Calculated properties

LAK with a full core hole on r²SCAN geometries gives an O atom (neighbours Ga at 1.87 Å (which has 5 O), In at 2.05 Å (5 O), In at 2.14 Å (6 O); 1.94 Å from the defect) at an O vacancy (charge +2; the missing O was bonded to 3 In; nearest metals In at 2.3 Å, In at 2.5 Å, In at 2.7 Å, In at 3.2 Å and Ga at 3.5 Å) in a-InGaZnO4 cooled at a rate of 270 × 10¹² K/s (1 eV smearing, energy calibration from the experimental ZnO peak position) (remark: not checked against measurements; a learned potential made the glass) a peak cross-section of the O K-edge absorption (1st of 4 peaks) of 0.78 Mb, a peak cross-section of the O K-edge absorption (2nd of 4 peaks) of 0.66 Mb, a peak cross-section of the O K-edge absorption (3rd of 4 peaks) of 0.89 Mb and a peak cross-section of the O K-edge absorption (4th of 4 peaks) of 0.37 Mb.